At the GGA-PBE level, ordered Sn0.25Si0.75 (space group No. 122) (remark: doubtful: the cell and its end members may not have kept one structure) shows a ΔH_mix from the I41/amd end members Sn and Si of 112.6 meV atom⁻¹.